DFT results

Compound & Functional & Thermal expansion coefficient along the c axis at 300 K calculated with r2SCAN [ppm/°C] \\
\hline
K2NiF4-type Ba$_{2}$ZrO$_{4}$ & r2SCAN, quasi-harmonic to first order & 11.8 \\